Simulation summary

According to HSE06 with spin-orbit coupling where it matters, over all directions, orthorhombic Zn2VN3 (Cmc21, No. 36) has an average electron effective mass of 0.82 mₑ.